Computed values

PBEsol gives the (010) surface of Cu3Al in P21/m (5.4 Å film) a specific surface energy of 1.71 J/m^2.

Stillinger-Weber (force field) gives Cd₁₂S₁₀TeSe in P1 a bulk modulus B0 of 59 GPa.

LDA predicts that an ultrathin sheet of 4H-NbSe₂ in P-6m2 (3 layers) has a density of states within about 0.2 eV of the Fermi energy of 0.868 states/eV per atom.

r²SCAN+rVV10 predicts that a neutral Se vacancy (site 2 of 3) in Pt4S3Se3Te2 in Pm (24-atom cell, from the pure elements) (remark: doubtful: it includes the strain energy of another functional's geometry) has a defect formation energy of 1.90 eV.

PBEsol predicts that a (100)-oriented surface of CrPAs in C2/m (7.3 Å film) (remark: doubtful) has a workfunction of 4.67 eV.

HSE06@PBE gives the (0001) surface of α-quartz BeF2 in P3121 (10.6 Å film) an E_vac − E_VBM of 11.54 eV.

PBEsol predicts that a neutral V_Hf center (site 2 of 3) in Hf₅CN₄ in Immm (30-atom cell) has an average outward movement of the atoms coordinating the defect site of 0.082 Å and a maximum displacement of a host atom from its unrelaxed position of 0.097 Å.

MACE-MPA-0 (machine-learned potential) predicts that the (100) surface of Hf3SiO8 in Cmmm (9.9 Å film) has a specific surface energy of 1.06 J/m^2.

PBE gives a neutral V_Pb center in PbSn in F-43m (32-atom cell) an average outward movement of the atoms coordinating the defect site of -0.845 Å and a maximum displacement of a host atom from its unrelaxed position of 0.845 Å.

PBEsol gives the (110) surface of beta-Sn in I41/amd (6.2 Å film) (remark: doubtful) a density of states within about 0.2 eV of the Fermi energy of 0.947 states/eV per atom.

PBEsol predicts that SiWO₄ in Cmmm has a density of states within about 0.2 eV of the Fermi energy of 0.292 states/eV per atom.

PBE+D3(BJ) predicts that ZrTiN₂I₂ in Pmm2 has a ΔHf of -1.45 eV/atom.

PBE gives Ga₂AlInO₆ in R3 (remark: doubtful) a harmonic average of the effective mass of holes over crystal directions of 1.492 m₀.

MACE-MPA-0 (machine-learned potential) predicts that Ti4Mo3WC4N4 in P3m1 has a bulk modulus B0 of 301 GPa.

r²SCAN gives a Pb_Sc center in ScTiN₂ in P4/mmm (1 in 8) an a-axis lattice constant of 3.118 Å, a length of lattice vector c of 4.387 Å, a doped-site bond distance d_avg, averaged over the 6 nearest neighbours of 2.260 Å and a relative change in mean atomic volume of 2.454 %.

SevenNet-l3i5 (machine-learned potential) predicts that a (001)-oriented surface of HfZr₂N₃ in I4/mmm (20.6 Å film) has a specific surface energy of 1.36 J/m^2.